DFT results

Task: estimate the PET-OMAD-S (machine-learned potential) result for SrAgAlGa5 (space group P4mm).
Answer: formation energy -0.24 eV per atom

Task: estimate the r2SCAN meta-GGA result for BaSr3V2O8 (space group #38).
Answer: formation energy -3.05 eV per atom

Task: estimate the PBEsol+DMFT result for Co substituting for Zn in Mn6ZnGeN2 (space group P4/mmm) (1 in 4).
Answer: largest lasting moment of a d shell in the paramagnet 3.180 μB and largest instantaneous moment of a d shell 3.429 μB

Q: What does EV93 give for a (11-20)-oriented SrCu2Sn surface (space group #194) (8.8 Å film)?
A: The computed band gap is 0.00 eV.

Task: estimate the r²SCAN+rVV10 result for a Co_Zn center in kesterite-type Cu2ZnSnS4 (1 in 4).
Answer: computed widest gap near the Fermi level 0.462 eV and computed gap between filled and empty levels 0.462 eV

Task: estimate the r2SCAN meta-GGA result for a V_Mg^0 center in MgScS2 (space group #166) (28-atom cell, from the pure elements).
Answer: formation energy -0.36 eV

Q: What does r2SCAN meta-GGA give for a (10-10)-oriented MgIrGe surface (space group #189) (17.1 Å film)?
A: The mean distance to the nearest neighbour is 2.547 Å, the distance between the film's outermost nuclei is 16.11 Å and the shortest distance between two atoms is 2.430 Å.

Task: estimate the HISS result for a neutral Mn-on-W antisite in MnWO4 (space group P-1) (36-atom cell).
Answer: net spin moment of the cell 3 μB and largest spin moment on one atom 4.472 μB